Computed values

crystal, symmetry, system, method, remark, result
NiVAsO6, Cc, -, r²SCAN+rVV10, -, magnetization M 0.2 Bohr magnetons per atom
Hg5S4Se, I-4m2, -, DFT-PBEsol, -, ΔEf -0.2 eV/atom
GeSb2SeTe3, -, isolated sheet, PBE+D2, doubtful, ionisation energy 4.6 eV
HfZrTiSe6, -, sheet, WC, -, conduction band minimum below the vacuum level 5.3 eV
TiMoS2Se2, P3m1, +1.5% biaxial strain in the (0001) plane, DFT (LDA), doubtful, density of states within about 0.2 eV of the Fermi energy 0.239 states/eV per atom
FeCoPtNi, Pm, -2.25% [100] uniaxial strain, EAM (force field), -, V/N 12 Å³ per atom
ThCu2Sn2, P4/nmm, "+2% biaxial strain in (001), no Poisson relaxation", DFT-PBEsol, doubtful, density of states within about 0.2 eV of the Fermi energy 0.344 states/eV per atom
Ca3TiCP2, P-6m2, on the lattice of Ca3TiCAs2, DFT-PBE, -, mean nearest-neighbour (NN) spacing 2.636 Å; average of the 6 shortest interatomic distances from the P site 2.855 Å
Mn6IrPt, P-6m2, "+1.5% biaxial strain in (0001), no Poisson relaxation", DFT (LDA), -, density of states at the Fermi energy 0.731 states/eV per atom
thortveitite-type indium pyrosilicate, -, "+3% biaxial strain in (100), no Poisson relaxation", DFT-PBE, -, calculated minimum direct energy gap 2.668 eV
TaN, P-62m, -1.5% biaxial strain in the (10-10) plane, DFT (LDA), -, density of states within about 0.2 eV of the Fermi energy 0.099 states/eV per atom
Sr3Fe4Al4, I-43m, -, DFT-PBE, -, V/N 21 Å³ per atom